| formula | symmetry | system | method | result |
|---|---|---|---|---|
| MnP | - | (001) film, about 9 Å thick, with Te for the outermost P | GGA-PBE | average distance from each atom to its closest neighbor 2.340 Å; z_max − z_min of the atomic positions 9.159 Å; nearest-neighbor distance between a substituted site and the rest of the film 2.695 Å |
| orthorhombic Ti2SiGe | Pmmm | substitutional Ga on the Ge site, (100) biaxial strain ε_∥ = -1.2% (ordered-cell indexing), 1 of 8 sublattice sites | GGA-PBE | lattice parameter a 3.717 Å; b lattice parameter 3.745 Å; c 4.393 Å; average nearest-neighbor distance at the 12-coordinate dopant site 2.781 Å; relative change in mean atomic volume 0.227 % |
| rhombohedral HfZrNi2Sn2 | R3m | - | PBE0 | theoretical largest eigenvalue gap in the neighborhood of the Fermi level 1.252 eV; theoretical electronic gap between occupied and empty levels 1.252 eV |
| alpha-AlF3(10-10) surface | R-3c | 7.1 Å thick layer | GGA-PBEsol | surface formation energy 0.97 J m-2 |